Simulation summary

compound, symmetry, case, method, result
Co2AgAl, P3m1, -, PBEsol+DMFT, maximum long-time d-shell magnetic moment in the paramagnetic phase 1.299 Bohr magnetons; highest instantaneous on-site magnetic moment of the d electrons 1.779 Bohr magnetons; QP mass enhancement 3.114
B1 ZnO, -, "vanadium incorporated on the zinc sublattice, with 3.7% vanadium", PBEsol+DMFT, maximum long-time d-shell magnetic moment in the paramagnetic phase 2.939 Bohr magnetons; highest instantaneous on-site magnetic moment of the d electrons 3.017 Bohr magnetons
manganese cobalt germanide MnCo₂Ge, "Fm3̄m, cubic", -, PBEsol+DMFT, maximum long-time d-shell magnetic moment in the paramagnetic phase 3.371 Bohr magnetons; highest instantaneous on-site magnetic moment of the d electrons 3.556 Bohr magnetons
CdNiC₂O₆, "R3̄, rhombohedral", -, PBEsol+DMFT, maximum long-time d-shell magnetic moment in the paramagnetic phase 1.871 Bohr magnetons; highest instantaneous on-site magnetic moment of the d electrons 1.905 Bohr magnetons